First-principles data

Ti2NbPt3 (Imma) was studied in DFT-r2SCAN, where its density of states within about 0.4 eV of the Fermi level equals 0.684 states/eV per atom, its spin polarisation near the Fermi level equals 10.15 % and its largest spin moment on one atom equals 0.634 μB.

Nb3WMo2 (Cm) was studied in BEEF-vdW, where its calculated band gap equals 0.0 eV.

Within r2SCAN+SOC, Mg3Ir2RhIn3 (P-62m) is found to have a formation energy of -0.4 eV per atom.

CoCu2(11-20) surface (P-6m2) (7.4 Å slab) was studied in DFT-PBEsol, where its net magnetic moment equals 0.5 μB per atom.

A neutral Br vacancy (next to 2 Ge and 1 Pb) in a sheet of PbGe2Br6 (27-atom cell) was studied in DFT-PBEsol, where its height between the outermost atoms equals 3.472 Å, its mean outward shift of the defect site's first shell of neighbours equals -0.170 Å and its largest shift of a host atom equals 0.314 Å.

Al substituting for Co (Al_Co) in La3CoBi (R-3m) (1/7 substitution) was studied in optPBE-vdW, where its density of states within about 0.4 eV of the Fermi level equals 0.953 states/eV per atom.

Within DFT (LDA), UOs3B2 (P6/mmm) is found to have a density of states within about 0.4 eV of the Fermi level of 0.898 states/eV per atom and a largest spin moment on one atom of 0.000 μB.

BiInSb2Se6 (Cm) was studied in MACE-MPA-0+D3(BJ) (machine-learned potential), where its lowest optical phonon at the zone centre (negative if imaginary) equals 40.54 cm⁻¹.

Sn2PtSe6 (P-31m) was studied in DFT-HSE06, where its calculated widest gap near the Fermi level equals 1.515 eV and its calculated gap between filled and empty levels equals 1.515 eV.

Within DFT-HSE06, a neutral Ni vacancy (4-fold site) in Ca2Ni3CuGa4 (P-4m2) (30-atom cell, from the pure elements) (remark: doubtful: it includes the strain energy of another functional's geometry) is found to have a formation energy of 0.7 eV.

Within DFT-r2SCAN, Hf substituting for Lu (Hf_Lu) in M-type lutetium orthotantalate (1/4 substitution) is found to have a calculated widest gap near the Fermi level of 3.764 eV and a calculated gap between filled and empty levels of 0.274 eV.

EuAuAs(11-20) surface (P6_3/mmc) (8.8 Å slab) was studied in DFT-HSE06 (remark: doubtful: it includes the strain energy of another functional's geometry), where its surface energy equals 0.9 J/m².

NbW (Amm2) was studied in r2SCAN+SOC (remark: doubtful: it includes the strain energy of another functional's geometry), where its formation energy equals 0.0 eV per atom.

P substituting for O (P_O) (site 2 of 4) in scandium orthotantalate (Pmn2_1) (1/16 substitution) was studied in DFT-r2SCAN, where its net spin moment of the cell equals 1 μB and its largest spin moment on one atom equals 0.505 μB.

Within DFT-PBEsol, Zn substituting for Si (Zn_Si) in FeAl3Si2 (Pbcn) (1/8 substitution) is found to have a substitution energy of 0.7 eV.

A slab cut parallel to the (110) plane of YNiCu (thickness ≈ 9 Å, indices referred to the ordered cell, Au substituted for the outermost Cu) was studied in DFT-HSE06, where its density of states within about 0.2 eV of the Fermi level equals 0.438 states/eV per atom.

Within DFT-r2SCAN, Nb3MoCN2(100) surface (Immm) (8.7 Å slab) is found to have a mean distance to the nearest neighbour of 2.120 Å, a distance between the film's outermost nuclei of 7.022 Å and a shortest distance between two atoms of 2.030 Å.

monoclinic gadolinium orthoniobate(110) surface (9.6 Å slab) was studied in DFT-r2SCAN, where its largest spin moment on one atom equals 6.930 μB.

Within TPSS, a neutral Hg antisite on the Te site (Hg_Te) (next to 2 Cd and 2 Hg) in BeCd2HgTe4 (Pmm2) (32-atom simulation cell) is found to have a calculated widest gap near the Fermi level of 0.730 eV and a calculated gap between filled and empty levels of 0.730 eV.

Within DFT-r2SCAN, the (110) surface of Zr4PdAg (P4/mmm) (9.3 Å film) is found to have a mean distance to the nearest neighbour of 2.841 Å, a distance between the film's outermost nuclei of 6.952 Å and a shortest distance between two atoms of 2.721 Å.

Within optB86b-vdW, the (110) surface of TaCoCuAl (F-43m) (4.2 Å film) is found to have an ionization potential of 4.7 eV.

Sc3SiN (P4/mbm) was studied in DFT-PBEsol, where its formation energy equals -1.2 eV per atom.

Mn substituting for Mg (Mn_Mg) (next to 12 Cu and 4 Mg) in SrMg3Cu8 (P3m1) (1/9 substitution) was studied in DFT-PBEsol, where its density of states within about 0.4 eV of the Fermi level equals 0.387 states/eV per atom, its spin polarisation near the Fermi level equals -11.80 %, its net spin moment of the cell equals 4.095 μB and its largest spin moment on one atom equals 3.905 μB.

Within DFT-HSE06, RuRh2Pt(100) surface (I4/mmm) (9.5 Å slab) (remark: doubtful: it includes the strain energy of another functional's geometry) is found to have a surface energy of 2.8 J/m².